Simulation summary

We ran r²SCAN+rVV10 with HSE06 band edges on 1L MoSe<sub>2</sub> contacted by In(001) (remark: this method failed a lab check: a barrier's change between two contacts, against spectra) and found that its electron barrier height is 0.540 eV and its hole barrier height is 1.26 eV.
We ran r²SCAN+rVV10 with HSE06 band edges on Fm-3m HfB12(100) on I41/a AgTcO4(001) (remark: this method failed a lab check: a barrier's change between two metals on one substrate) and found that its electron barrier height is 0.247 eV and its hole barrier height is 2.27 eV.
When Pt(001) on Mg2SiO4(100) (olivine structure) is calculated with r²SCAN+rVV10 with HSE06 band edges, the electron barrier height is 4.18 eV.
When 1L WSe<sub>2</sub> contacted by Y(10-10) is calculated with r²SCAN+rVV10 with HSE06 band edges (remark: the sheet didn't stay whole; this method failed a lab check: a barrier's change between two contacts, against spectra), the electron barrier height is 0.949 eV and the hole barrier height is 0.800 eV.